Simulation summary

With LDA, we obtain for NbWSe4 [Pmmn] (remark: doubtful) an electronic density of states near the Fermi level (within about 0.4 eV) of 0.465 states/eV per atom.
With GFN1-xTB (tight binding), we obtain for a substitutional Bi impurity at the Nb site in 1T-niobium diselenide [P-3m1] (x_Bi = 25%) (remark: doubtful: it relaxed to a cell whose proportions differ from the given one's by over 8%) an electronic density of states near the Fermi level (within about 0.4 eV) of 1.191 states/eV per atom.
With GGA-PBEsol, we obtain for HfTiC2 [R-3m] an electronic density of states near the Fermi level (within about 0.4 eV) of 0.163 states/eV per atom.
Calculations on Na substituting for Zr in Zr2Co2In [P4/mbm] (12.5% Na) with GGA-PBEsol yield an electronic density of states near the Fermi level (within about 0.4 eV) of 1.049 states/eV per atom.
With GGA-PBEsol, we obtain for a neutral Ge vacancy defect in Sn2CGe [R3m] (28-atom host supercell) an electronic density of states near the Fermi level (within about 0.4 eV) of 0.194 states/eV per atom.
With vdW-DF-cx, we obtain for a neutral Ti vacancy defect in 1T-titanium diselenide [P-3m1] (27-atom host supercell) an electronic density of states near the Fermi level (within about 0.4 eV) of 0.390 states/eV per atom.
Calculations on a substitutional As impurity at the Si site in Be4NiSi [F-43m] (1-in-8 replacement) with GGA-PBE (remark: doubtful) yield an electronic density of states near the Fermi level (within about 0.4 eV) of 0.246 states/eV per atom.
Calculations on CoTe [P63/mmc] with GGA-PBEsol yield an electronic density of states near the Fermi level (within about 0.4 eV) of 0.979 states/eV per atom.
Calculations on TaMoTe4 [P-6m2] with LDA yield an electronic density of states near the Fermi level (within about 0.4 eV) of 0.447 states/eV per atom.
Calculations on a substitutional Zn impurity at the Co site in HfCo2 [Fd-3m] (1-in-16 replacement) with GGA-PBEsol yield an electronic density of states near the Fermi level (within about 0.4 eV) of 1.230 states/eV per atom, a spin polarization around the Fermi energy of -18.49 % and a largest atomic spin magnetic moment of 0.507 Bohr magnetons.
With GGA-PBE, we obtain for a neutral Ti-on-vanadium antisite in VTiSi2 [Pmmm] (32-atom host supercell) an electronic density of states near the Fermi level (within about 0.4 eV) of 0.693 states/eV per atom.
Calculations on MoNiAl4 [I4/mmm] with WC (remark: doubtful) yield an electronic density of states near the Fermi level (within about 0.4 eV) of 0.359 states/eV per atom.
With GGA-PBEsol, we obtain for PdRuIrNiSi8 [P2/m] an electronic density of states near the Fermi level (within about 0.4 eV) of 0.284 states/eV per atom and an enthalpy of mixing ΔH_mix from the P2/m end members Ru2IrNiSi8 and Pd2IrNiSi8 of -14.27 meV atom⁻¹.
With r²SCAN, we obtain for Fe6Al2C [P4/mmm] an electronic density of states near the Fermi level (within about 0.4 eV) of 0.655 states/eV per atom, a spin polarization around the Fermi energy of -32.96 % and a largest atomic spin magnetic moment of 2.683 Bohr magnetons.
With GGA-PBE, we obtain for Ru2Co3Si5 [P4/mmm] an electronic density of states near the Fermi level (within about 0.4 eV) of 0.531 states/eV per atom.
Calculations on SnGe3 [I-42d] with GGA-PBE yield an electronic density of states near the Fermi level (within about 0.4 eV) of 0.468 states/eV per atom.
With r²SCAN, we obtain for a neutral B vacancy defect in hexagonal titanium diboride (24-atom host supercell) an electronic density of states near the Fermi level (within about 0.4 eV) of 0.249 states/eV per atom.
With LDA, we obtain for Mg3CuAg4 [C222] an electronic density of states near the Fermi level (within about 0.4 eV) of 0.281 states/eV per atom and an enthalpy of mixing ΔH_mix from the C222 end members Mg3Cu5 and Mg3Ag5 of 12.49 meV atom⁻¹.
With GGA-PBE, we obtain for a neutral H interstitial defect in TiNbSiGe [Cm] (32-atom host supercell) an electronic density of states near the Fermi level (within about 0.4 eV) of 0.493 states/eV per atom.
With r²SCAN, we obtain for SrPtSb3 [Fmm2] an electronic density of states near the Fermi level (within about 0.4 eV) of 0.451 states/eV per atom.
Calculations on a two-dimensional crystal of Sn2Ge2S4Te3Se with rev-vdW-DF2 yield an electronic density of states near the Fermi level (within about 0.4 eV) of 0.424 states/eV per atom.
With GGA-PBE, we obtain for a neutral Ba vacancy in ThCr2Si2-type BaRu2As2 [I4/mmm] (25-atom cell) an electronic density of states near the Fermi level (within about 0.4 eV) of 0.472 states/eV per atom.
Calculations on a neutral Te vacancy (site 8 of 8) in NbW3Te8 [Pm] (24-atom cell) with rev-vdW-DF2 yield an electronic density of states near the Fermi level (within about 0.4 eV) of 0.402 states/eV per atom.
Calculations on NiAg3In8 [P422] with r²SCAN yield an electronic density of states near the Fermi level (within about 0.4 eV) of 0.372 states/eV per atom and an enthalpy of mixing ΔH_mix from the I4/mcm end members AgIn2 and NiIn2 of 16.99 meV atom⁻¹.
Calculations on Ta2NbCN2 [Amm2] with revPBE yield an electronic density of states near the Fermi level (within about 0.4 eV) of 0.236 states/eV per atom.
Calculations on a substitutional Al impurity at the Sn site (next to 2 Si and 2 Sn) in Sn4Ge3Si3 [Imm2] (x_Al = 25%) with LAK yield an electronic density of states near the Fermi level (within about 0.4 eV) of 0.147 states/eV per atom.
Calculations on NbMoGe2Si2 [Pm] with GGA-PBE yield an electronic density of states near the Fermi level (within about 0.4 eV) of 0.341 states/eV per atom.
Calculations on a substitutional Pb atom in rhombohedral bismuth (x_Pb = 6.25%) with GGA-PBE (remark: doubtful) yield an electronic density of states near the Fermi level (within about 0.4 eV) of 0.308 states/eV per atom.
With optB88-vdW, we obtain for TaNbMn4 [F-43m] an electronic density of states near the Fermi level (within about 0.4 eV) of 1.437 states/eV per atom, a spin polarization around the Fermi energy of 2.33 % and a largest atomic spin magnetic moment of 0.346 Bohr magnetons.
With r2SCAN+rVV10, we obtain for a substitutional O impurity at the N site in VTiCN [R3m] (x_O = 14.3%) an electronic density of states near the Fermi level (within about 0.4 eV) of 0.417 states/eV per atom.
With revPBE, we obtain for a substitutional Zn atom in palladium [Fm-3m] (1-in-27 replacement) (remark: doubtful) an electronic density of states near the Fermi level (within about 0.4 eV) of 1.389 states/eV per atom.
With PW91, we obtain for CaAl2Si2 [P-3m1] an electronic density of states near the Fermi level (within about 0.4 eV) of 0.142 states/eV per atom.